{"formula": "Ag2SiSTe2", "sg": "Cmc21", "xc": "mBEEF", "hole mass (harmonic mean over directions) [m_e]": 0.759}
{"formula": "In3Ga3SeTe5", "sg": "Cm", "xc": "r2SCAN+D4", "hole mass (harmonic mean over directions) [m_e]": 0.405}
{"formula": "CdMg3Se4", "sg": "P-43m", "xc": "DFT (r2SCAN)", "hole mass (harmonic mean over directions) [m_e]": 0.493, "energy of mixing from CdSe and MgSe in the F-43m structure [meV/atom]": 0.910}
{"formula": "Hg3Pb3SeTeS4", "sg": "Cm", "xc": "DFT (PBEsol)", "remark": "doubtful", "hole mass (harmonic mean over directions) [m_e]": 0.670}
{"formula": "Ba2SH2", "sg": "P-3m1", "xc": "mTASK", "hole mass (harmonic mean over directions) [m_e]": 0.989}
{"formula": "tin dioxide", "sg": "P-3m1", "xc": "rev-vdW-DF2", "remark": "doubtful", "hole mass (harmonic mean over directions) [m_e]": 2.450}
{"formula": "KI2", "sg": "C2/m", "xc": "DFT (r2SCAN)", "remark": "doubtful", "hole mass (harmonic mean over directions) [m_e]": 2.882}
{"formula": "AlCd2AgS4", "sg": "I-42m", "xc": "hybrid DFT (HSE06)", "remark": "doubtful", "hole mass (harmonic mean over directions) [m_e]": 1.268}
{"formula": "AlB3N2P2", "sg": "Cm", "xc": "r2SCAN+D3(BJ)", "remark": "doubtful", "hole mass (harmonic mean over directions) [m_e]": 0.606}
{"formula": "Mg2Al2Se3Te2", "sg": "P-3m1", "case": "sheet, 2 layers", "xc": "rVV10", "hole mass (harmonic mean over directions) [m_e]": 1.805}
{"formula": "In2SrN2", "sg": "P63/mmc", "xc": "BEEF-vdW", "hole mass (harmonic mean over directions) [m_e]": 0.115}
{"formula": "Ga2TeS", "sg": "P-3m1", "case": "two-dimensional structure, 4 layers", "xc": "DFT-LDA", "hole mass (harmonic mean over directions) [m_e]": 0.170}
{"formula": "FeTa2S6", "sg": "Cm", "xc": "r2SCAN+D3(BJ)", "remark": "doubtful", "hole mass (harmonic mean over directions) [m_e]": 1.826}
{"formula": "Pd2Ge2S4TeSe", "sg": "Cm", "xc": "r2SCAN+rVV10", "hole mass (harmonic mean over directions) [m_e]": 0.971, "energy of mixing from PdGeS2Se and PdGeS2Te in the C2/m structure [meV/atom]": 2.354}
{"formula": "SnZnSiO5", "sg": "C2/c", "xc": "DFT (PBEsol)", "remark": "doubtful", "hole mass (harmonic mean over directions) [m_e]": 1.393}
{"formula": "InRhBr6", "sg": "C2", "case": "sheet, 2 layers", "xc": "HSE06+D3", "remark": "doubtful", "hole mass (harmonic mean over directions) [m_e]": 3.892}
{"formula": "Cs2IBr3F2", "sg": "I4mm", "xc": "DFT (PBEsol)", "remark": "doubtful", "hole mass (harmonic mean over directions) [m_e]": 1.748}
{"formula": "Hg3ZnBeTe5", "sg": "Pm", "xc": "DFT (r2SCAN)", "hole mass (harmonic mean over directions) [m_e]": 0.096, "median energy of the optical transitions [eV]": 3.578, "energy of mixing from BeZn4Te5 and BeHg4Te5 in the R3m structure [meV/atom]": 6.601}
{"formula": "AlPtMnTi", "sg": "F-43m", "xc": "r2SCAN+rVV10", "hole mass (harmonic mean over directions) [m_e]": 0.468}
{"formula": "MgBePbGeP4", "sg": "I-4", "xc": "DFT-LDA", "hole mass (harmonic mean over directions) [m_e]": 0.203}
{"formula": "NbCa2N3", "sg": "C2/c", "xc": "DFT (r2SCAN)", "hole mass (harmonic mean over directions) [m_e]": 0.587, "shear modulus (Hill average) [GPa]": 53.36, "Young's modulus (Hill average) [GPa]": 140.0, "Poisson's ratio (Hill average)": 0.312, "longitudinal speed of sound in a polycrystal [km/s]": 7.121, "transverse speed of sound in a polycrystal [km/s]": 3.721}
{"formula": "Sb6STe8", "sg": "Cm", "xc": "MS0", "hole mass (harmonic mean over directions) [m_e]": 0.186}
{"formula": "MgCd3Te3Se", "sg": "R3m", "xc": "DFT (PBEsol)", "hole mass (harmonic mean over directions) [m_e]": 0.219, "shear modulus (Hill average) [GPa]": 13.79, "Young's modulus (Hill average) [GPa]": 37.31, "highest zone-centre vibration of the computed cell [cm⁻¹]": 267.9, "energy of mixing from MgCd3Te4 and MgCd3Se4 in the P-43m structure [meV/atom]": 9.655, "Poisson's ratio (Hill average)": 0.352}
{"formula": "Ac4O4Br3Cl", "sg": "I4mm", "xc": "HLE17", "remark": "doubtful", "hole mass (harmonic mean over directions) [m_e]": 1.085}